Calculated properties

silicon (Si) (Fd-3m), interstitial Hf at the perfect screw dislocation, Burgers vector 1/2⟨110⟩, line along ⟨110⟩, core structure: glide set, reconstructed with a double period, one defect per 15.4 Å of line by HSE06 on r2SCAN geometries (remark: the same calculation in r2SCAN missed its lab check) => binding energy to the dislocation (positive if they attract, Fermi level at mid-gap, charge 0 at the core and +1 in the bulk) 1.70 eV, binding energy to the dislocation (positive if they attract, charge +1) 1.55 eV, binding energy to the dislocation (positive if they attract, charge 0) 2.07 eV
amorphous In-Zn oxide (In:Zn = 5:1), O atom (bonded to 3 In; 3.88 Å from the defect) at an O vacancy holding one H (charge -1; as H on metal; the missing O was bonded to 4 In; nearest metals In at 2.0 Å, In at 2.2 Å, In at 2.3 Å, In at 2.4 Å and Zn at 3.3 Å) by LAK on r2SCAN geometries (remark: such values missed their lab check; a learned potential made the glass; it may ionize in a larger cell; metals trap two of the electrons, and in HSE06 such forms are almost never as stable as charge +1) => quadrupole coupling C_Q of ¹⁷O 4.76 MHz
rhodium (Rh) (Fm-3m), atomic Cl adsorbate on the (111)-oriented surface, unreconstructed, with the B step (close-packed, with a triangular microfacet), on the vicinal (332) surface with terraces 12.3 Å wide, one Cl per 8.0 Å of step, with Cl at the step, bonded to 2 Rh of the step's edge by GGA-PBEsol (remark: not checked against measurements) => energy relative to its best terrace site -0.19 eV
bixbyite indium oxide, (Hf(In) + N(O)) complex, in its lowest form at each charge by HSE (remark: the pair may not be bound; the supercell may bias an open shell's anisotropy; its two charges lie on unlike sites or axes; a charge isn't stable at this strain; not checked against measurements) => transition level above the valence band top at -2% biaxial strain in the (001) plane in the most favourable orientation (+2/+1) 1.475 eV, transition level above the valence band top at +2% biaxial strain in the (001) plane in the most favourable orientation (+2/+1) 1.518 eV, transition level above the valence band top at -1% strain under uniaxial stress along [110] in the most favourable orientation (+2/+1) 1.462 eV
splitting of surface-bound N₂H₄ into 2 surface-bound NH₂ fragments on ruthenium(0001) with a pre-existing chlorine coverage of 5.9 atoms per nm², 1.02 nm² cell by r2SCAN+rVV10//rev-vdW-DF2 (remark: the same calculation in rev-vdW-DF2 missed its lab check on clean surfaces' barriers; any barrier to entering the layer is left out) => energy of the transition state relative to the gas-phase reactant -1.41 eV
a-SiO₂/a-InGaZnO₄ stack, O atom (bonded to 1 H at 1.02 Å and 2 Ga at 1.86 to 2.02 Å; bonded to the added H; 4.2 Å into the amorphous InGaZnO4 from the interface) at a Ga vacancy with added H (charge -2; 3.0 Å into the amorphous InGaZnO4 from the interface) in a stack by HSE (remark: one small model of the interface; includes a wider rearrangement of the stack) => intrinsic-atomic-orbital (IAO) charge of O (ground state) -0.72 e
In_3 cluster on the clean NiAl(110) surface, unreacted with the surface by RPBE (remark: the same calculation in r2SCAN+rVV10 missed its lab check) => energy of the heaped or upright form less the flat-lying form 0.54 eV
AlN(0001) with an F to top-Al ratio of 3:4, recoil ejection of F from the surface, kick along the outward normal to the F atom, which has 1 F-Al bond to the surface and is outermost, 1.00 nm² cell at 0 K, one trajectory after a recoil of 8.022 eV by r2SCAN molecular dynamics (remark: the fragment may still share charge with the slab where its flight was stopped) => rise of the F (at 6.18 fs) 0.54 Å, rise of the F (at 13.32 fs) 1.07 Å, rise of the F (at 20.29 fs) 1.51 Å, rise of the F (at 30.09 fs) 2.04 Å, rise of the F (at 41.41 fs) 2.58 Å